{"compound": "amorphous SiO2 surface with an OH density of 4.1 nm⁻²", "system": "etch step (*O)3Si(OH) + HF(g) + HF(g) → (*O)2SiF(OH) + *OH + HF(g) (HF breaking the Si-O back bond, with a second HF as the proton's relay), Si site with initial Si–O bond lengths of 1.59, 1.61, 1.64 and 1.65 Å, cell area 1.45 nm²", "method": "rev-vdW-DF2//r2SCAN+rVV10", "remark": "r2SCAN+rVV10 missed its lab check on barriers; one patch of a glass that a learned potential made; one site of one small amorphous model; the saddle covers only part of the step; the surface is metastable, as it has a lower form", "forward activation barrier starting from the adsorbed reactant [eV]": 1.15, "E_TS relative to the separated reactants [eV]": -0.09, "reverse activation barrier relative to the adsorbed products [eV]": 0.28}
{"compound": "an isolated pair of neutral He and Nb atoms", "system": "lowest electronic state found, positive if the Nb end is positive", "method": "scalar-relativistic r2SCAN", "dipole moment at R = 2.2 Å [D]": -0.69}
{"compound": "gas-phase reaction Pt(iPrCp)2 → Pt(iPrCp) + iPrCp", "method": "PBE0-D3(BJ)", "min. d(Pt-C) to the dissociating ligand, reactant structure [Å]": 2.098, "longest Pt-C bond length to the leaving ligand in the reactant [Å]": 2.795, "total Mayer-Wiberg bond order to the leaving ligand": 1.16, "Bader fragment charge of the leaving ligand before dissociation [e]": -0.13, "D_e (frozen fragment geometries) [kJ/mol]": 404}
{"compound": "V_O-2H complex in a-InGaO with In:Ga = 1:1", "method": "HSE06 (relaxed in HSE06)", "remark": "a learned potential made the glass; not checked against measurements; the RPA puts such levels lower in energy", "site-to-site variation (standard deviation) of the +2/0 defect level [eV]": 0.21, "SD of the (+2/0) CTL over sites, with any downhill hop taken in both charge states [eV]": 0.25}
{"compound": "a-InGaO (In:Ga = 1:2)", "system": "O atom (bonded to 1 In and 2 Ga at 1.87 to 2.16 Å), defect-free, melt-quenched sample 1", "method": "r2SCAN with semicore states", "remark": "such values missed their lab check; a learned potential made the glass", "¹⁷O C_Q [MHz]": 2.90}
{"compound": "silicon", "system": "Y in an interstitial position, charge +2, spin 1/2, about C3v symmetry, nucleus: Si with 4 Si at 2.31 to 2.35 Å, 4.86 Å from the atom with the most spin", "method": "r2SCAN on HSE06 geometries", "atomic spin population (Voronoi partitioning) [electrons]": 0.000}
{"compound": "MoO2Cl2 adsorbed on fluorinated rutile TiO2(110), with 5.2 terminal F and 5.2 bridging F per nm²", "system": "coverage 0.87 per nm², intact", "method": "r2SCAN+rVV10", "remark": "not checked against measurements; depends on the slab's thickness; the surface is metastable, as it has a lower form", "adsorption energy, defined as E(adsorbate/surface) − E(surface) − E(free adsorbate) [eV]": -0.61}
{"compound": "bare Ru(0001) surface", "system": "reaction Hf(MeCp)2Me(OMe) → Hf(MeCp)2(OMe)* + Me* (Hf(MeCp)2Me(OMe) = methoxo(methyl)bis(methylcyclopentadienyl)hafnium) at a full inhibitor layer of acetic acid (bound by AcOH → C2H3O2* + ½ H2; 7.6 per nm²), in-plane cell area 1.57 nm², pressure of the gas 10 Pa", "method": "transition-state theory on optB88-vdW//r2SCAN+rVV10", "remark": "not checked against measurements; a surface atom is drawn up, over an unknown barrier; from a constrained structure, not a true saddle; the final products' energy is unknown; with estimated vibrations", "log10(r_net / s⁻¹) per site at 150 °C, competing reactions neglected": -56.4, "log10(r_net / s⁻¹) per site at 250 °C, competing reactions neglected": -46.5, "log10(r_net / s⁻¹) per site at 350 °C, competing reactions neglected": -39.7}
{"compound": "low-density amorphous InGaZnO4 (5.53 g/cm³)", "system": "O atom (neighbours Zn at 2.03 Å (which has 4 O), In at 2.12 Å (5 O), Zn at 2.15 Å (5 O), In at 2.16 Å (6 O); 4.91 Å from the defect) at an O vacancy (charge +1; the missing O was bonded to 1 Ga and 2 Zn; nearest metals Ga at 1.8 Å, Zn at 1.9 Å, Zn at 2.2 Å, Zn at 3.2 Å and Zn at 3.5 Å)", "method": "LAK on r2SCAN geometries", "remark": "not checked against measurements; a learned potential made the glass; this form is never the stable one in HSE06", "Fermi contact coupling A_iso of ¹⁷O [MHz]": -69.0, "¹⁷O hyperfine coupling A_xx (smallest-magnitude principal value) [MHz]": -54.0, "¹⁷O hyperfine principal value (intermediate in magnitude) [MHz]": -55.0, "largest-magnitude principal value of the ¹⁷O hyperfine tensor [MHz]": -99.0}
{"compound": "aluminum nitride", "system": "Al vacancy, charge -1, spin 1, about Cs symmetry, nucleus: Al with 4 N at 1.87 to 1.89 Å, 1.87 Å from the atom with the most spin, mean of 2 alike", "method": "r2SCAN on HSE06 geometries", "e²qQ/h of ²⁷Al [MHz]": -3.65, "atomic spin population (Voronoi partitioning) [electrons]": -0.002}
{"compound": "gas-phase reaction SiFI3 → SiFI + I2", "method": "optB88-vdW//PBE0-D3(BJ)", "remark": "the same calculation in ωB97M-V missed its lab check on main-group barriers", "transition-state enthalpy relative to reactants at 298 K, one step [kJ/mol]": 263.3}
{"compound": "CoSi(100) surface reaction SiCl2N(C(CH3)(NCH(CH3)2))(CH(CH3)2) → SiClN(C(CH3)(NCH(CH3)2))(CH(CH3)2) + Cl (Co/Si termination, all species adsorbed)", "method": "RPBE//rev-vdW-DF2", "activation barrier relative to the adsorbed reactant [eV]": 0.52}
{"compound": "molybdenum", "space_group": "Im-3m", "system": "adsorbed N* on the (110) facet, surface: vicinal (5 4 -1) (no reconstruction), step-edge direction: [1-11], terrace width: 11.5 Å, coverage: 1 N per 8.1 Å of step, adsorption site: step, coordination: 2 Mo (step edge) + 1 Mo (terrace)", "method": "RPBE on rescaled PBEsol geometries", "remark": "not checked against measurements", "relative energy ΔE with respect to the most favorable terrace site [eV]": 0.12}
{"compound": "HF2⁻-mediated Hf–O bond cleavage in the HfF3-OSi(OH)3 cluster model of hafnium silicate in aqueous solution", "system": "microsolvated by 3 extra waters, 1 mol/L etchant, metal binds the entering ligand first", "method": "ωB97M-V/SMD//B3LYP-D4", "remark": "this method missed its lab check; includes the metal's uptake of water; the metal may hold too few waters; forms with a further bridge, which can be much lower, were left out", "relative Gibbs energy of the post-reaction complex (25 °C, separated reactants as zero) [kJ/mol]": -144.0}
{"compound": "the gas-phase reaction AsH2(tBu) + H2O → AsH2(OH) + isobutane", "method": "transition-state theory on ωB97M-V//PBE0-D3(BJ)", "remark": "not checked against measurements; the barrier from the reactants' complex may be much higher", "log10(k′/s⁻¹), with k′ the pseudo-first-order rate constant at 100 Pa co-reactant and 200 °C": -26.9, "log10(k′/s⁻¹), with k′ the pseudo-first-order rate constant at 100 Pa co-reactant and 300 °C": -21.8, "log10(k′/s⁻¹), with k′ the pseudo-first-order rate constant at 100 Pa co-reactant and 400 °C": -18.1}
{"compound": "gaseous TiCl3(NHMe)", "system": "name: trichloro(methylamido)titanium", "method": "B2GP-PLYP-D3(BJ)//ωB97X-D3(BJ)", "remark": "not checked against measurements", "IE_v [eV]": 9.86, "VEA [eV]": 1.39, "adiabatic electron affinity E_ea [eV]": 1.93, "anion vertical electron detachment energy (VEDE) [eV]": 2.28}
{"compound": "MoO2Cl2", "space_group": "Cc", "method": "optB88-vdW//rev-vdW-DF2", "remark": "not checked against measurements; has imaginary modes", "harmonic ΔG_f(200 °C) with respect to Mo(s), O2(g, 1 bar) and Cl2(g, 1 bar) [eV atom⁻¹]": -1.352, "harmonic ΔG_f(300 °C) with respect to Mo(s), O2(g, 1 bar) and Cl2(g, 1 bar) [eV atom⁻¹]": -1.288, "harmonic ΔG_f(400 °C) with respect to Mo(s), O2(g, 1 bar) and Cl2(g, 1 bar) [eV atom⁻¹]": -1.224}
{"compound": "the reaction CH3CCHC(CH3)O* → CH3CCH* + CH3CO* on Si-terminated CoSi2(111)", "method": "rev-vdW-DF2", "stretched C–C distance of the dissociating bond in the transition state [Å]": 2.01, "magnitude of the TS imaginary frequency with the slab atoms held fixed [cm-1]": 300, "Bader charge on the adsorbate in the transition state (net) [e]": -2.17, "change in forward activation energy on including zero-point energy [eV]": -0.07}
{"compound": "a-InGaZnO (In:Ga:Zn = 3:1:1)", "system": "In atom (bonded to 5 O; 2.90 Å from the defect) at interstitial H (charge +1; as a hydroxyl; nearest metals In at 2.6 Å, In at 2.7 Å, Zn at 2.9 Å, In at 2.9 Å and In at 3.1 Å)", "method": "LAK on r2SCAN geometries", "remark": "such values missed their lab check, which had only other elements; a learned potential made the glass; the sign means little, as η is near 1", "¹¹⁵In quadrupolar coupling constant C_Q [MHz]": 71}
{"compound": "missing oxygen atom in amorphous In-Ga-Zn oxide with In, Ga and Zn in the atomic ratio 1:3:2", "system": "independent structural model 8 with 168 atoms", "method": "r2SCAN + transition-state theory", "remark": "a learned potential made the glass; not checked against measurements", "log10 of the defect diffusion coefficient in cm²/s for charge state +2 at 100 °C": -22.2, "log10 of the defect diffusion coefficient in cm²/s for charge state +2 at 200 °C": -17.9, "log10 of the defect diffusion coefficient in cm²/s for charge state +2 at 300 °C": -15.1, "log10 of the defect diffusion coefficient in cm²/s for charge state +2 at 400 °C": -13.1}
{"compound": "atomic N adsorbed on hydroxylated α-Al2O3(0001), with 15.3 bridging OH per nm²", "system": "coverage 0.73 per nm², reacted: NH (with H from the surface, on O)", "method": "HSE06-D3//r2SCAN+rVV10", "remark": "not checked against measurements; other products may be lower", "energy of reactive adsorption from the gas phase, negative for exothermic adsorption [eV]": -1.98}
{"compound": "GaN (wurtzite), Si content 18.8% of cation sites, compensating cation vacancies 6.25% of cation sites", "system": "cell and ions relaxed to zero stress, one Ga36Si9N48 SQS cell, single ferroelectric domain", "method": "LDA", "remark": "the same calculation in r2SCAN+rVV10 missed its lab check", "piezoelectric charge coefficient (d33) [pm/V]": 3.1, "piezoelectric charge coefficient (d31) [pm/V]": -1.6, "piezoelectric charge coefficient (d15) [pm/V]": -3.4, "piezoelectric strain coefficient d33,f of a laterally clamped film, along c [pm/V]": 2.30}
{"compound": "NiAl(110)/wz-GaN(0001)/NiAl(110) stack in short circuit", "system": "8 cation layers thick, CsCl-type NiAl strained to match the film, abrupt interfaces, single domain", "method": "r2SCAN+rVV10", "remark": "not checked against measurements; a band edge is near the Fermi level in r2SCAN+rVV10, so carriers may spill into the film", "zero-field P_z of the mid-film structure (layered hexagonal reference) [μC cm⁻²]": 135.9, "electric displacement field at the center of the film [μC cm⁻²]": 138.4}
{"compound": "amorphous HfO2 film surface carrying 6.7 fluorine atoms per nm²", "system": "etch step *HfF4 + *O + HF(g) + HF(g) → *HfF4-F + *O-H + HF(g) (HF splitting its H-F bond over HfF4 and O, with a second HF as the proton's relay), site with one Hf atom initially bonded to three O (1.96, 2.03, 2.03 Å) and four F (2.16, 2.18, 2.25, 2.43 Å), 1.19 nm² surface cell", "method": "HSE06-D3(BJ)//r2SCAN+rVV10", "remark": "not checked against measurements; a barrierless path may exist; a higher saddle may lie on the way; one patch of a glass that a learned potential made; one site of one small amorphous model; other bonds change too; the saddle covers only a later part of the step; the saddle may be that of another motion; the surface is metastable, as it has a lower form", "overall activation barrier including product desorption (maximum energy increase from any state to a subsequent one) [eV]": 0.87}